Simulation summary

1. monoclinic ordered LaAl0.75Ga0.25 (C2/m): rev-vdW-DF2 density of states within about 0.2 eV of the Fermi energy 0.511 states/eV per atom
2. Cu3Au-type VPt3, at 3 GPa: LDA density of states within about 0.2 eV of the Fermi energy 1.069 states/eV per atom, spin polarisation in the vicinity of the Fermi level 74.44 %, highest spin magnetic moment among all atomic sites 1.254 μB [observed: VPt3 (phase not stated) at ambient pressure: ordered moment = 1 μB (for V, 1.7 K, atomically ordered)]
3. rhombohedral Pd3TeSe5 (R3): rev-vdW-DF2 density of states within about 0.2 eV of the Fermi energy 0.451 states/eV per atom
4. tetragonal Au3In (I4/mmm): r2SCAN density of states within about 0.2 eV of the Fermi energy 0.297 states/eV per atom, average vF 12.14 10⁵ m/s